Simulation summary

FeV$_{2}$InN (P4/mmm), spins parallel by PBEsol+SOC -> max. atomic spin moment m$_{s}$ 1.751 Bohr magnetons, largest single-atom μ$_{orb}$ (magnitude) 0.081 Bohr magnetons